At the r2SCAN+rVV10 level, a Cl atom (in BCl2; bonded to B, and to Si of the surface) of reacted BCl3 (split into BCl2 (on Co and Si) and Cl (on Co and Si)) on bare CoSi2(111), ending in a Si-Co-Si trilayer (coverage 0.91 per nm²) (remark: other products may be lower) shows a Cl-B bond distance of 1.90 angstrom, a r(Cl_ads–Si_surf) of 2.43 angstrom and a Δz above the uppermost heavy atom of the adsorbate-free surface of 2.3 angstrom.
At the r2SCAN+rVV10 level, a Cl atom (bonded to B) of intact adsorbed BCl3 on Ru(0001), with a quarter layer of O in hcp hollows (2×2) (coverage 0.99 per nm²) (remark: at best metastable, as a reacted form is lower) shows a Cl-B bond distance of 1.79 angstrom and a Δz above the uppermost heavy atom of the adsorbate-free surface of 2.3 angstrom.
According to r2SCAN+rVV10, a Cl atom (bonded to B, and to Si of the surface) of intact adsorbed BCl3 on clean NiSi(010) surface (indexed in Pnma with b as the shortest axis) (adsorbed at an areal density of 0.89/nm²) (remark: the thin slab distorts; the surface is metastable, as it has a lower form; at best metastable, as a reacted form is lower) has a Cl-B bond distance of 2.05 angstrom, a r(Cl_ads–Si_surf) of 2.29 angstrom and a Δz above the uppermost heavy atom of the adsorbate-free surface of 2.0 angstrom.
At the r2SCAN+rVV10 level, a Cl atom (bonded to B; accepting an H bond from N; one of 3 alike) of intact adsorbed BCl3 on β-Si3N4(0001) with 6.0 NH2 and 6.0 NH per nm² (coverage 0.67 per nm²) shows a Cl-B bond distance of 1.86 angstrom, an accepted H-bond length (H···acceptor, N donor) of 2.54 angstrom and a Δz above the uppermost heavy atom of the adsorbate-free surface of 2.1 angstrom.